Q: What does DFT-r2SCAN give for copper molybdenum sulfide (CuMo3S4) (P-1) (remark: metallic, and in good metals electrons carry most of the heat)?
A: The Pugh's ratio B/G is 2.26, the longitudinal sound velocity is 5.00 km s⁻¹, the vt is 2.64 km s⁻¹, the average sound velocity is 2.95 km s⁻¹, the Debye temperature is 341 K and the κL,min is 0.86 W/(m K).

Q: What does DFT-r2SCAN give for potassium gallium titanium oxide (KGaTi2O6) (C2/c)?
A: The average Bader volume per K atom is 19.4 Å³, the average Bader volume per Ga atom is 9.2 Å³, the average Bader volume per Ti atom is 7.9 Å³ and the average Bader volume per O atom is 17.3 Å³.

Task: estimate the DFT-r2SCAN result for Sr2Ir2In (C2/c).
Answer: shear elastic modulus 32.1 GPa, Young's modulus E 83.6 GPa, Poisson's ratio 0.30, density 9.01 g/cm³, bulk modulus B 69.5 GPa and universal elastic anisotropy index 0.33

Task: estimate the DFT-HSE06 result for bismuth indium telluride (BiInTe2) (R-3m).
Answer: calculated band-gap energy (incl. SOC) 0.15 eV